First-principles data

According to rev-vdW-DF2, the band of the symmetric C-H stretch of CH3 bonded to Ge (one mode per cell) at the reacting site after the step GeH3CH3(g) → GeH2CH3* + H* (at the two atoms of one dimer (bare Si and bare Si)) on clean (2 × 1) Si(001) surface (cell area 2.4 nm²) (remark: the product may have lower forms) has an average interatomic distance in the bonds that stretch of 1.101 Å.